DFT results

Formula  Method  Remark  Thermochemical threshold energy at 0 K [eV]
reaction In(SiH$_3$)(g) + e⁻ → In⁺(g) + SiH$_3$⁻(g) + e⁻  ωB97M-V//ωB97X-D3(BJ)  not checked against measurements  6.38